PW6B95-D3(BJ)//ωB97X-D3(BJ) run on the gas-phase protolysis MoO2Br2 + CH3SH → MoO2(CH3S)Br + HBr (remark: the same calculation in ωB97M-V missed its lab check on transition metals' reaction enthalpies) finished: ΔH_rxn at 298 K = 22.5 kJ/mol
PBE0-D3(BJ)//ωB97X-D3(BJ) run on protolytic elimination of CH4 from Ga(CH3)3 + CH3SH to form Ga(CH3S)(CH3)2 in the gas phase finished: ΔH_rxn at 298 K = -112.0 kJ/mol
ωB97M-V//ωB97X-D3(BJ) run on the gas-phase ligand exchange PtF6 + TiCl4 → PtClF5 + TiCl3F (remark: not checked against measurements; strong spin-orbit coupling is left out) finished: ΔH_rxn at 298 K = -106.5 kJ/mol, free enthalpy of reaction ΔrG at 100 °C and 1 bar = -117.6 kJ/mol, free enthalpy of reaction ΔrG at 200 °C and 1 bar = -120.7 kJ/mol, free enthalpy of reaction ΔrG at 300 °C and 1 bar = -123.9 kJ/mol, free enthalpy of reaction ΔrG at 400 °C and 1 bar = -127.0 kJ/mol
ωB97M-V//ωB97X-D3(BJ) run on gas-phase ligand exchange Ru(CH2CHCH2)2(cod) + Al(CH3)3 → Ru(CH2CHCH2)(CH3)(cod) + Al(CH2CHCH2)(CH3)2, cod: 1,5-cyclooctadiene (remark: not checked against measurements) finished: ΔH_rxn at 298 K = 128.5 kJ/mol, free enthalpy of reaction ΔrG at 100 °C and 1 bar = 115.7 kJ/mol, free enthalpy of reaction ΔrG at 200 °C and 1 bar = 112.0 kJ/mol, free enthalpy of reaction ΔrG at 300 °C and 1 bar = 108.2 kJ/mol, free enthalpy of reaction ΔrG at 400 °C and 1 bar = 104.3 kJ/mol
PBE0-D3(BJ)//ωB97X-D3(BJ) run on protolytic elimination of HF from SiF2(NH2)2 + NH3 to form SiF(NH2)3 in the gas phase finished: ΔH_rxn at 298 K = 86.4 kJ/mol
ωB97M-V//ωB97X-D3(BJ) run on protolytic elimination of HF from WO(NH2)3F + NH3 to form WO(NH2)4 in the gas phase (remark: this method missed its lab check on transition metals' reaction enthalpies) finished: ΔH_rxn at 298 K = 118.5 kJ/mol, free enthalpy of reaction ΔrG at 100 °C and 1 bar = 119.3 kJ/mol, free enthalpy of reaction ΔrG at 200 °C and 1 bar = 119.3 kJ/mol, free enthalpy of reaction ΔrG at 300 °C and 1 bar = 119.0 kJ/mol, free enthalpy of reaction ΔrG at 400 °C and 1 bar = 118.6 kJ/mol
ωB97M-V//ωB97X-D3(BJ) run on protolytic elimination of HCl from Nb(CH3)3Cl2 + N2H4 to form Nb(NH2NH)(CH3)3Cl in the gas phase (remark: this method missed its lab check on transition metals' reaction enthalpies) finished: ΔH_rxn at 298 K = 6.9 kJ/mol, free enthalpy of reaction ΔrG at 100 °C and 1 bar = 18.2 kJ/mol, free enthalpy of reaction ΔrG at 200 °C and 1 bar = 20.2 kJ/mol, free enthalpy of reaction ΔrG at 300 °C and 1 bar = 21.7 kJ/mol, free enthalpy of reaction ΔrG at 400 °C and 1 bar = 23.0 kJ/mol
PBE0-D3(BJ)//ωB97X-D3(BJ) run on vapor-phase GeH2 insertion into a bond of MoCl5 producing Mo(GeH2Cl)Cl4 (remark: the same calculation in ωB97M-V missed its lab check on transition metals' reaction enthalpies; the bond is only partly broken in the product) finished: ΔH_rxn at 298 K = -225.4 kJ/mol
r²SCAN-D4//ωB97X-D3(BJ) run on the gas-phase reaction Hf(CH3O)(MeCp)2(CH3) + SiH3OSiOSiH3 → Hf(Si(CH3)(OSiH3)2)(CH3O)(MeCp)2, second reactant: a molecular model of a twofold Si, which is a silylene; surface modeled: silica (remark: not checked against measurements) finished: ΔH_rxn at 298 K = -193.4 kJ/mol
r²SCAN-D4//ωB97X-D3(BJ) run on the gas-phase ligand exchange MoOCl3 + Al(C2H5)3 → MoO(C2H5)Cl2 + Al(C2H5)2Cl (remark: not checked against measurements) finished: ΔH_rxn at 298 K = -94.4 kJ/mol
PBE0-D3(BJ)//ωB97X-D3(BJ) run on protolytic elimination of HCl from W(OH)2Cl3 + H2O to form W(OH)3Cl2 in the gas phase (remark: the same calculation in ωB97M-V missed its lab check on transition metals' reaction enthalpies; strong spin-orbit coupling is left out) finished: ΔH_rxn at 298 K = 10.7 kJ/mol
r²SCAN-D4//ωB97X-D3(BJ) run on protolytic elimination of HCl from MoH2(O)Cl2 + H2 to form MoH3(O)Cl in the gas phase (remark: the same calculation in ωB97M-V missed its lab check on transition metals' reaction enthalpies) finished: ΔH_rxn at 298 K = 90.3 kJ/mol
r²SCAN-D4//ωB97X-D3(BJ) run on protolytic elimination of HBr from W(OH)3Br2 + H2O to form W(OH)4Br in the gas phase (remark: the same calculation in ωB97M-V missed its lab check on transition metals' reaction enthalpies; strong spin-orbit coupling is left out) finished: ΔH_rxn at 298 K = 14.4 kJ/mol
r²SCAN-D4//ωB97X-D3(BJ) run on protolytic elimination of HCl from RhCl(CO)2 + HBr to form RhBr(CO)2 in the gas phase (remark: the same calculation in ωB97M-V missed its lab check on transition metals' reaction enthalpies) finished: ΔH_rxn at 298 K = -16.3 kJ/mol
PW6B95-D3(BJ)//ωB97X-D3(BJ) run on gas-phase oxidative addition Mo(EtCp)2 + CH3CH2I → Mo(C2H5)(EtCp)2I (remark: the same calculation in ωB97M-V missed its lab check on transition metals' reaction enthalpies) finished: ΔH_rxn at 298 K = -172.4 kJ/mol
CCSD(T)//ωB97X-D3(BJ) run on gas-phase ligand-exchange reaction HfH(CH3O)3 + BH3 → HfH2(CH3O)2 + BH2OCH3 (remark: not checked against measurements) finished: ΔH_rxn at 298 K = 36.0 kJ/mol
ωB97M-V//ωB97X-D3(BJ) run on the gas-phase protolysis MoCl3F2 + HF → MoCl2F3 + HCl (remark: this method missed its lab check on transition metals' reaction enthalpies) finished: ΔH_rxn at 298 K = -9.1 kJ/mol, free enthalpy of reaction ΔrG at 100 °C and 1 bar = -12.7 kJ/mol, free enthalpy of reaction ΔrG at 200 °C and 1 bar = -13.8 kJ/mol, free enthalpy of reaction ΔrG at 300 °C and 1 bar = -14.8 kJ/mol, free enthalpy of reaction ΔrG at 400 °C and 1 bar = -15.9 kJ/mol
PW6B95-D3(BJ)//ωB97X-D3(BJ) run on gas-phase ligand-exchange reaction Ta(CH3)4Cl + Al(CH3)3 → Ta(CH3)5 + Al(CH3)2Cl (remark: not checked against measurements) finished: ΔH_rxn at 298 K = 15.5 kJ/mol
r²SCAN-D4//ωB97X-D3(BJ) run on protolytic elimination of CH4 from SiCl(CH3)3 + PH3 to form CH3SiCl(CH3)PH2 in the gas phase finished: ΔH_rxn at 298 K = -19.1 kJ/mol
r²SCAN-D4//ωB97X-D3(BJ) run on the gas-phase protolysis RhCl3 + CH3CH(CH3)OH → Rh(CH3CH(CH3)O)Cl2 + HCl (remark: the same calculation in ωB97M-V missed its lab check on transition metals' reaction enthalpies; a ground state's spin is unsure) finished: ΔH_rxn at 298 K = -10.6 kJ/mol
ωB97M-V//ωB97X-D3(BJ) run on the gas-phase oxidative addition Rh(acac)(CO) + HF → RhH(acac)F(CO), acac: acetylacetonate (remark: this method missed its lab check on transition metals' reaction enthalpies; a species has a lower, rearranged form) finished: ΔH_rxn at 298 K = -47.1 kJ/mol, free enthalpy of reaction ΔrG at 100 °C and 1 bar = 5.5 kJ/mol, free enthalpy of reaction ΔrG at 200 °C and 1 bar = 19.7 kJ/mol, free enthalpy of reaction ΔrG at 300 °C and 1 bar = 33.9 kJ/mol, free enthalpy of reaction ΔrG at 400 °C and 1 bar = 48.0 kJ/mol
r²SCAN-D4//ωB97X-D3(BJ) run on Pt(CH3)2(cod)(g) + TiCl4(g) → Pt(CH3)(cod)Cl(g) + Ti(CH3)Cl3(g), cod: 1,5-cyclooctadiene (remark: not checked against measurements) finished: ΔH_rxn at 298 K = 41.1 kJ/mol
ωB97M-V//ωB97X-D3(BJ) run on protolytic elimination of HF from WH2(O)F2 + H2 to form WH3(O)F in the gas phase (remark: this method missed its lab check on transition metals' reaction enthalpies) finished: ΔH_rxn at 298 K = 79.2 kJ/mol, free enthalpy of reaction ΔrG at 100 °C and 1 bar = 70.9 kJ/mol, free enthalpy of reaction ΔrG at 200 °C and 1 bar = 69.0 kJ/mol, free enthalpy of reaction ΔrG at 300 °C and 1 bar = 67.3 kJ/mol, free enthalpy of reaction ΔrG at 400 °C and 1 bar = 65.7 kJ/mol
ωB97M-V//ωB97X-D3(BJ) run on gas-phase reaction Mo(N(CH3)2)4 + HCOOH → Mo(N(CH3)2)3(HCOO) + HN(CH3)2 (remark: this method missed its lab check on transition metals' reaction enthalpies) finished: ΔH_rxn at 298 K = -54.9 kJ/mol, free enthalpy of reaction ΔrG at 100 °C and 1 bar = -55.6 kJ/mol, free enthalpy of reaction ΔrG at 200 °C and 1 bar = -56.5 kJ/mol, free enthalpy of reaction ΔrG at 300 °C and 1 bar = -57.4 kJ/mol, free enthalpy of reaction ΔrG at 400 °C and 1 bar = -58.3 kJ/mol